Formula; Symmetry; Case; Functional; Remark; Result; lab value
tetragonal PbSe2; I4/mcm, no. 140; ε_[100] = -0.75%, uniaxial; PBEsol; -; lowest zone-centre optic mode frequency (negative when imaginary) -48.40 cm^-1; -
trigonal AlB2P3; P3m1, no. 156; ε_[0001] = -0.75%, uniaxial; LDA; -; mean atomic volume 13.9 Å^3/atom; -
trigonal Sn2GeSSe5; P3m1, no. 156; -; LDA; without LO-TO splitting; maximum zone-center phonon frequency (no LO-TO splitting) 310 cm^-1; -
trigonal NiAu3In2; P-3m1, no. 164; -; PBEsol; -; D(E) averaged from about 0.2 eV below to about 0.2 eV above EF 0.326 states/eV per atom; -
tetragonal Zn3S2Te; I-4m2, no. 119; -; Stillinger-Weber (force field); -; mean atomic volume 22.8 Å^3/atom; -
rhombohedral SrLa2ZrO6; R-3, no. 148; -; SevenNet-l3i5 (machine-learned potential); without LO-TO splitting; maximum zone-center phonon frequency (no LO-TO splitting) 619 cm^-1; -
rhombohedral ordered Hf0.5Zr0.5RhSb; R3m, no. 160; -; HSE06; -; "computed minimum direct energy gap 2.109 eV; direction-averaged hole mass mh (harmonic mean) 0.349 m0"; -
orthorhombic Cd4Bi6O13; Amm2, no. 38; -; PBEsol; doubtful; direction-averaged hole mass mh (harmonic mean) 1.552 m0; -
rhombohedral ZnAlPS; R3m, no. 160; -; TASK; -; average electron effective mass 0.37 m0; -
trigonal Hf2PtTe6; P-3m1, no. 164; -; MS0; doubtful: it includes the strain energy of another functional's geometry; formation energy -0.70 eV/atom; -
hexagonal BaAuSn; P-6m2, no. 187; -; PBEsol; doubtful: it relaxed to a cell whose proportions differ from the given one's by over 8%; Debye temperature derived from elastic moduli 161.2 K; -
cubic AlVO4; F-43m, no. 216; biaxially strained by +1% in the (001) plane; r2SCAN; -; lowest zone-centre optic mode frequency (negative when imaginary) 25.43 cm^-1; -
cubic Mg2HgGe; Fm-3m, no. 225; -; BLYP; without LO-TO splitting; maximum zone-center phonon frequency (no LO-TO splitting) 172 cm^-1; -
TaSi4C3Ge2; Cm; -; GFN1-xTB (tight binding); doubtful: it relaxed to a cell whose proportions differ from the given one's by over 8%; computed electronic band gap 0.00 eV; -
tetragonal CuGaSe2; P-4m2, no. 115; -; HISS; -; computed minimum direct energy gap 1.500 eV; CuGaSe2 (chalcopyrite, I-42d): band gap = 1.68 eV (300 K)
tetragonal RuCoNiAl3; P4mm, no. 99; biaxially strained by -1% in the (001) plane; HSE06; -; "D(E) averaged from about 0.2 eV below to about 0.2 eV above EF 0.205 states/eV per atom; strain energy 3.072 meV atom⁻¹; average in-plane stress (tensile positive) -4.021 GPa"; -